Computed values

Task: estimate the r²SCAN, from the Fermi surface result for intermetallic V2Ru (P-3m1, trigonal).
Answer: average plasma frequency ωp 3.95 eV

Q: What does r²SCAN, from the Fermi surface give for tetragonal Nb5Ge3?
A: The average plasma frequency ωp is 2.78 eV.

Task: estimate the r²SCAN, from the Fermi surface result for Sc2Re2C3 (C2/m).
Answer: average plasma frequency ωp 4.01 eV

Q: What does r²SCAN+rVV10, from the Fermi surface give for BaRhH2 (barium rhodium hydride) (Cmcm, orthorhombic)?
A: The average plasma frequency ωp is 3.15 eV.

Q: What does r²SCAN, from the Fermi surface give for intermetallic TiCu4 (I4/m, tetragonal)?
A: The average plasma frequency ωp is 3.26 eV.

Q: What does PBEsol, from the Fermi surface give for Ta4BC3 (Cmcm, orthorhombic)?
A: The average plasma frequency ωp is 4.89 eV.

Task: estimate the r²SCAN, from the Fermi surface result for MgPdH (magnesium palladium hydride) (P213, cubic).
Answer: average plasma frequency ωp 2.81 eV

Task: estimate the r²SCAN, from the Fermi surface result for intermetallic WPt (Pmma, orthorhombic).
Answer: average plasma frequency ωp 5.14 eV

Q: What does r²SCAN, from the Fermi surface give for Zr2TiTe (zirconium titanium telluride) (I-4, tetragonal)?
A: The average plasma frequency ωp is 1.44 eV.

Q: What does r²SCAN+rVV10, from the Fermi surface give for La3ZrSb5 (lanthanum zirconium antimonide) (P63/mcm, hexagonal)?
A: The average plasma frequency ωp is 3.04 eV.

Task: estimate the r²SCAN+rVV10, from the Fermi surface result for ScHf2Os3Si3 (scandium hafnium osmium silicide) (Amm2, orthorhombic).
Answer: average plasma frequency ωp 3.95 eV

Task: estimate the PBEsol, from the Fermi surface result for inverse perovskite InTi3N.
Answer: average plasma frequency ωp 1.55 eV

Task: estimate the r²SCAN, from the Fermi surface result for YPaAl2C3 (yttrium protactinium aluminum carbide) (P21/m, monoclinic).
Answer: average plasma frequency ωp 0.32 eV

Q: What does r²SCAN+rVV10, from the Fermi surface give for tetragonal YC2 (I4/mmm)?
A: The average plasma frequency ωp is 6.84 eV.

Task: estimate the r²SCAN, from the Fermi surface result for intermetallic SrPdTl2 (Cmcm, orthorhombic).
Answer: average plasma frequency ωp 4.41 eV

Task: estimate the r²SCAN+rVV10, from the Fermi surface result for LaPtSi (lanthanum platinum silicide) (I41md, tetragonal).
Answer: average plasma frequency ωp 3.04 eV

Task: estimate the r²SCAN, from the Fermi surface result for intermetallic LiScCu2Al4 (I4/mmm, tetragonal).
Answer: average plasma frequency ωp 5.19 eV

Task: estimate the r²SCAN, from the Fermi surface result for Y5InGe2 (yttrium indium germanide) (Cmcm, orthorhombic).
Answer: average plasma frequency ωp 0.96 eV

Task: estimate the r²SCAN+rVV10, from the Fermi surface result for BaNi2P4 (I4/mmm).
Answer: average plasma frequency ωp 3.64 eV

Q: What does r²SCAN+rVV10, from the Fermi surface give for intermetallic Ti4Au3Cd5 (P4/mmm, tetragonal)?
A: The average plasma frequency ωp is 4.12 eV.

Q: What does r²SCAN, from the Fermi surface give for MnRhGe (manganese rhodium germanide) (Pnma, orthorhombic)?
A: The average plasma frequency ωp is 3.08 eV.

Task: estimate the r²SCAN+rVV10, from the Fermi surface result for Ni2TaTeSe (Pnma, orthorhombic).
Answer: average plasma frequency ωp 2.81 eV

Q: What does r²SCAN+rVV10, from the Fermi surface give for K2PdH3 (Immm)?
A: The average plasma frequency ωp is 3.37 eV.

Task: estimate the r²SCAN+rVV10, from the Fermi surface result for KMo2ReTe3 (potassium molybdenum rhenium telluride) (P21/m, monoclinic).
Answer: average plasma frequency ωp 2.19 eV

Q: What does r²SCAN, from the Fermi surface give for intermetallic Y3Ru4Zn7 (Immm, orthorhombic)?
A: The average plasma frequency ωp is 2.90 eV.

Task: estimate the r²SCAN, from the Fermi surface result for Mn2Cu4InSn (R-3m).
Answer: average plasma frequency ωp 6.41 eV

Task: estimate the r²SCAN, from the Fermi surface result for Ca3Ga4As (R-3m).
Answer: average plasma frequency ωp 2.17 eV

Q: What does r²SCAN, from the Fermi surface give for LaPd2P2 (lanthanum palladium phosphide) (I4/mmm, tetragonal)?
A: The average plasma frequency ωp is 4.30 eV.

Task: estimate the PBEsol, from the Fermi surface result for Chevrel phase Mo6NaS8.
Answer: average plasma frequency ωp 1.85 eV

Q: What does r²SCAN, from the Fermi surface give for intermetallic Y3Sc2In3 (P63/mcm, hexagonal)?
A: The average plasma frequency ωp is 1.48 eV.

Task: estimate the r²SCAN+rVV10, from the Fermi surface result for Pt2PrB2C (I4/mmm, tetragonal).
Answer: average plasma frequency ωp 5.12 eV

Task: estimate the r²SCAN+rVV10, from the Fermi surface result for Sc4ZrRe2C7 (scandium zirconium rhenium carbide) (Cmmm, orthorhombic).
Answer: average plasma frequency ωp 2.79 eV